Calculated properties

Y2Pt6CuB in R-3m / DFT (r2SCAN) / σ_abs/V for a small spherical nanoparticle in water at λ = 400–700 nm 16 μm²/μm³ / σ_abs/V for a small spherical nanoparticle in water at λ = 700–1350 nm 5.2 μm²/μm³